DFT results

According to TASK, Ca7ZrN6 (Ibam) has a calculated difference between the minimum direct gap and the fundamental gap with the TASK functional of 0.07 eV. According to TASK, ZnBe3Te4 (I-42m) has a calculated difference between the minimum direct gap and the fundamental gap with the TASK functional of 0.27 eV. According to TASK, CaTe (P63/mmc, no. 194) has a calculated difference between the minimum direct gap and the fundamental gap with the TASK functional of 0.66 eV. At the TASK level, Al2GeO5 (Pnnm) shows a calculated difference between the minimum direct gap and the fundamental gap with the TASK functional of 0.00 eV.